Crystal	Symmetry	System	Functional	Remark	Energy per atom relative to the bulk crystal at 0 K [eV atom⁻¹]	Excess energy per unit nominal surface area at 0 K [J/m2]
orthorhombic titanium monosilicide (TiSi)	Pnma	substrate-free layer, 0.65 nm thick, parallel to the (100) plane, 8-atomic-layer slab, Ti-terminated on both sides, unrelaxed spacing of 0.86 Å to the subsurface Si layer	PBEsol on rescaled r²SCAN geometries	not checked against measurements	0.721	2.57